{"formula": "ordered Sr₀.₅Ca₀.₅Te", "sg": "P4/mmm", "xc": "r2SCAN+rVV10", "ab-plane hole mass [m0]": 0.62, "c-axis hole effective mass [m0]": 0.63}
{"formula": "C13H14FNO2S2Si", "sg": "P-1", "xc": "r2SCAN+rVV10 shifted to the HSE06 gap", "long-wavelength limit of the optical refractive index n_∞": 1.78, "ε_inf": 3.16, "index of refraction at 589 nm": 1.83, "static electronic birefringence": 0.318, "optical birefringence at 589 nm": 0.372, "Abbe no.": 18}